First-principles data

Task: estimate the DD-r2SCANH+SOC result for rhombohedral F6 Hf1 Zn1 (space group R-3).
Answer: calculated smallest direct gap 12.80 eV